Simulation summary

Calculations on V2Ru3In (P4/mmm) with r2SCAN yield a CIELAB lightness L* of 82, a CIELAB a* (+ red, − green) of 0.00, a b* of 0.00 and a C* of 1.
Calculations on Rh₂In (Pnma) with r2SCAN yield a CIELAB lightness L* of 84, a CIELAB a* (+ red, − green) of 1, a b* of 4 and a C* of 4.
Calculations on Pd₄Au₂Zn₃ (C2/m) with r2SCAN yield a CIELAB lightness L* of 81, a CIELAB a* (+ red, − green) of 1, a b* of 6 and a C* of 6.
Calculations on BaAu₂SiTe₄ (I-42m) with r2SCAN+rVV10 yield a CIELAB lightness L* of 69, a CIELAB a* (+ red, − green) of 0.00, a b* of 4 and a C* of 4.
With r2SCAN, we obtain for BaGa₂Si₂ (Pnma) a CIELAB lightness L* of 79, a CIELAB a* (+ red, − green) of -1, a b* of -2 and a C* of 2.
Calculations on TiGa2Al (I4/mmm) with r2SCAN yield a CIELAB lightness L* of 77, a CIELAB a* (+ red, − green) of 2, a b* of -3 and a C* of 4.
Calculations on Sc₆Ge₂BiSe₃ (C2/m) with r2SCAN yield a CIELAB lightness L* of 70, a CIELAB a* (+ red, − green) of 2, a b* of 1 and a C* of 3.
Calculations on BaSrAl₂ (Amm2) with r2SCAN yield a CIELAB lightness L* of 70, a CIELAB a* (+ red, − green) of -1, a b* of 1 and a C* of 1.
Calculations on SrYMg₆ (Amm2) with r2SCAN yield a CIELAB lightness L* of 86, a CIELAB a* (+ red, − green) of 3, a b* of 7 and a C* of 7.
Calculations on Sc2CoRh (Fm-3m) with r2SCAN yield a CIELAB lightness L* of 76, a CIELAB a* (+ red, − green) of 5, a b* of 7 and a C* of 8.
With r2SCAN, we obtain for LiSmGe₂ (Pnma) a CIELAB lightness L* of 73, a CIELAB a* (+ red, − green) of 1, a b* of -1 and a C* of 1.
With r2SCAN, we obtain for BaPdPtAs2 (I4/mmm) a CIELAB lightness L* of 73, a CIELAB a* (+ red, − green) of 3, a b* of 4 and a C* of 5.
With r2SCAN, we obtain for La₄CuAl (P2₁/m) a CIELAB lightness L* of 85, a CIELAB a* (+ red, − green) of -2, a b* of 5 and a C* of 6.
Calculations on ScMgSn (P6₃/mmc) with r2SCAN yield a CIELAB lightness L* of 72, a CIELAB a* (+ red, − green) of 1, a b* of -1 and a C* of 2.
Calculations on ZrPdAgIn (F-43m) with r2SCAN yield a CIELAB lightness L* of 70, a CIELAB a* (+ red, − green) of -2, a b* of 3 and a C* of 4.
With r2SCAN, we obtain for Sr2MgCu4Zn3 (P-4m2) a CIELAB lightness L* of 91, a CIELAB a* (+ red, − green) of -2, a b* of 7 and a C* of 7.
With r2SCAN, we obtain for Pt₄CuZn₈ (Pmm2) a CIELAB lightness L* of 83, a CIELAB a* (+ red, − green) of 0.00, a b* of 8 and a C* of 8.
Calculations on La₃Rh₂Ge₃ (Cmcm) with r2SCAN yield a CIELAB lightness L* of 75, a CIELAB a* (+ red, − green) of 0.00, a b* of 1 and a C* of 1.
Calculations on Sr₂Au₃ (Immm) with r2SCAN yield a CIELAB lightness L* of 77, a CIELAB a* (+ red, − green) of 0.00, a b* of 8 and a C* of 8.
Calculations on Pd₂CuAu₃In₃ (P-62m) with r2SCAN yield a CIELAB lightness L* of 83, a CIELAB a* (+ red, − green) of 8, a b* of 11 and a C* of 13.
Calculations on SrRhGa (Pnma) with r2SCAN yield a CIELAB lightness L* of 78, a CIELAB a* (+ red, − green) of 0.00, a b* of 5 and a C* of 5.
With r2SCAN, we obtain for Sc6P2OS3 (C2/m) a CIELAB lightness L* of 52, a CIELAB a* (+ red, − green) of 12, a b* of -5 and a C* of 14.
With r2SCAN, we obtain for CaPd12 (P6/mmm) a CIELAB lightness L* of 82, a CIELAB a* (+ red, − green) of 1, a b* of 2 and a C* of 2.
With r2SCAN, we obtain for YAu2In2 (Pmmn) a CIELAB lightness L* of 84, a CIELAB a* (+ red, − green) of -2, a b* of 8 and a C* of 8.
Calculations on RhPdGe₂ (P2₁/m) with r2SCAN yield a CIELAB lightness L* of 77, a CIELAB a* (+ red, − green) of -1, a b* of 2 and a C* of 2.
With r2SCAN, we obtain for Y₃Pd₄Zn₄ (Immm) a CIELAB lightness L* of 83, a CIELAB a* (+ red, − green) of 0.00, a b* of 11 and a C* of 11.
With r2SCAN, we obtain for Ni₂PtGa (P4/mmm) a CIELAB lightness L* of 85, a CIELAB a* (+ red, − green) of 0.00, a b* of 3 and a C* of 3.
With r2SCAN+rVV10, we obtain for BaPdBiSb (Cmcm) a CIELAB lightness L* of 72, a CIELAB a* (+ red, − green) of 6, a b* of 6 and a C* of 9.
With r2SCAN, we obtain for ScCuAl (P-62m) a CIELAB lightness L* of 79, a CIELAB a* (+ red, − green) of -1, a b* of -2 and a C* of 2.
Calculations on BaCuAl₆ (P4/mmm) with r2SCAN yield a CIELAB lightness L* of 81, a CIELAB a* (+ red, − green) of 0.00, a b* of -4 and a C* of 4.
Calculations on Mn₂ZnGe (P4/mmm) with r2SCAN yield a CIELAB lightness L* of 75, a CIELAB a* (+ red, − green) of 1, a b* of 2 and a C* of 2.
Calculations on Zr₅Sn₃ (P6₃/mcm) with r2SCAN yield a CIELAB lightness L* of 77, a CIELAB a* (+ red, − green) of -2, a b* of 7 and a C* of 7.